Crystal & Symmetry & Case & Functional & Remark & Formation energy from the elements [eV per atom] & lab value \\
\hline
BiTaTe4 & P-6m2 & - & PBE+D3(BJ) & - & -0.1 & - \\
As2 Li2 Mg3 S1 & P4/mmm & - & PBEsol & doubtful: it includes the strain energy of another functional's geometry & -0.8 & - \\
Fe3 S1 Se2 & P4/nmm & - & r2SCAN & doubtful: it includes the strain energy of another functional's geometry & -0.1 & - \\
Rb2 S1 & Pnma & - & rSCAN & doubtful: it includes the strain energy of another functional's geometry & -1.2 & Rb2 S1 (Fm-3m): formation enthalpy = -83.2 kcal/mol (298 K) \\
Ge1 O8 Si1 Ti2 & C2/m & - & PBEsol & - & -2.7 & - \\
W3Re & P2/m & - & PBE & - & 0.1 & - \\
Sc3AlO6 & Cm & - & MACE-MPA-0+D3(BJ) (machine-learned potential) & - & -3.5 & - \\
Co1 Ga2 Mn3 V2 & R3m & - & revTPSS & doubtful: it includes the strain energy of another functional's geometry & -0.3 & - \\
Mg1 P2 Ru1 & R3m & - & revPBE & doubtful: it includes the strain energy of another functional's geometry & -0.1 & - \\
Al2 La1 O6 Y1 & P$\bar{3}$m1 & - & r2SCAN & - & -3.4 & - \\
ScNaInHg & P4/nmm & - & PBE & - & -0.2 & - \\
Nb1 O4 V1 & Pmma & FM & r²SCAN+rVV10 & doubtful: it includes the strain energy of another functional's geometry & -2.7 & - \\